First-principles data

When a Bi₂Se₃(100) slab (Pnma) (17.5-Å-thick slab) is calculated with SevenNet-0 (machine-learned potential), the surface energy σ is 0.02 J/m2.
When the (001) surface of orthorhombic PtSi (Pnma) (12.0 Å film) is calculated with DFT (LDA) (remark: doubtful: it includes the strain energy of another functional's geometry), the surface energy σ is 1.80 J/m2.
We ran DFT-PBEsol on the (10-10) surface of TiCrAlC (P-3m1) (5.1 Å film) (remark: doubtful: it includes the strain energy of another functional's geometry) and found that its surface energy σ is 2.84 J/m2.
When the (11-20) surface of Hf3ZrN4 (R-3m) (4.8 Å film) is calculated with PET-MAD-S 1.6 (machine-learned potential), the surface energy σ is 2.94 J/m2.
We ran MACE-MPA-0 (machine-learned potential) on the (100) surface of Al3As2Sb (Imm2) (6.2 Å film) and found that its surface energy σ is 0.56 J/m2.
When a NaSnS₂(11-20) slab (R-3m) (5.8-Å-thick slab) is calculated with SevenNet-l3i5 (machine-learned potential), the surface energy σ is 0.26 J/m2.
When an In₃Ga₂P₅(100) slab (I-4m2) (8.2-Å-thick slab) is calculated with DFT (r2SCAN) (remark: doubtful: it includes the strain energy of another functional's geometry), the surface energy σ is 0.75 J/m2.
We ran MACE-MPA-0 (machine-learned potential) on the (010) surface of Pb2ZrTiO6 (Amm2) (8.0 Å film) and found that its surface energy σ is 0.64 J/m2.
We ran DFT-PBE on a Zn₂CdS₃(100) slab (Cmc2₁) (5.9-Å-thick slab) and found that its surface energy σ is 0.36 J/m2.
When a Fe₂CoNi(110) slab (P4/mmm) (8.1-Å-thick slab) is calculated with AM05 (remark: doubtful: it includes the strain energy of another functional's geometry), the surface energy σ is 2.54 J/m2.
We ran MACE-MPA-0 (machine-learned potential) on the (010) surface of PtNiGeSi (Pmc21) (5.9 Å film) and found that its surface energy σ is 1.45 J/m2.
When a TiTaNbC₃(110) slab (I4mm) (8.9-Å-thick slab) is calculated with DFT-PBEsol (remark: doubtful: it includes the strain energy of another functional's geometry), the surface energy σ is 1.76 J/m2.
When an Al₂B₃N₅(100) slab (C2) (9.4-Å-thick slab) is calculated with PET-OMat-S (machine-learned potential), the surface energy σ is 2.15 J/m2.
We ran r²SCAN+rVV10 on a ZrMoIr₂Si₂(010) slab (Pmc2₁) (14.5-Å-thick slab) (remark: doubtful: it includes the strain energy of another functional's geometry) and found that its surface energy σ is 2.95 J/m2.
We ran DFT-PBEsol on the (010) surface of monoclinic KO3Cl (P21/m) (8.4 Å film) and found that its surface energy σ is 0.19 J/m2.
We ran DFT-PBE on a Cu₂NiSn(100) slab (Ama2) (4.3-Å-thick slab) and found that its surface energy σ is 0.97 J/m2.
We ran revPBE on a NiAl₅(100) slab (Cmmm) (5.9-Å-thick slab) (remark: doubtful: it includes the strain energy of another functional's geometry) and found that its surface energy σ is 1.12 J/m2.
We ran DFT (r2SCAN) on a HfZr₂TiO₈(010) slab (Cmmm) (10.3-Å-thick slab) and found that its surface energy σ is 1.14 J/m2.
We ran DFT-PBE on the (11-20) surface of PbMgSeTe (R3m) (4.3 Å film) and found that its surface energy σ is 0.16 J/m2.
We ran DFT-PBE on a zinc-blende CoN(110) slab (9.0-Å-thick slab) and found that its surface energy σ is 1.13 J/m2.
When a HfMoN₂(11-20) slab (P-6m2) (4.4-Å-thick slab) is calculated with DFT-PBEsol, the surface energy σ is 2.59 J/m2.
When a Hg₃S₂Te(11-20) slab (P3m1) (8.8-Å-thick slab) is calculated with PET-MAD-S 1.6 (machine-learned potential), the surface energy σ is 0.14 J/m2.
When an Al₃Zn(111) slab (Pm-3m) (7.0-Å-thick slab) is calculated with DFT-PBE, the surface energy σ is 0.70 J/m2.
We ran PET-OMat-S (machine-learned potential) on a β-FeB(001) slab (Pnma) (9.9-Å-thick slab) and found that its surface energy σ is 2.84 J/m2.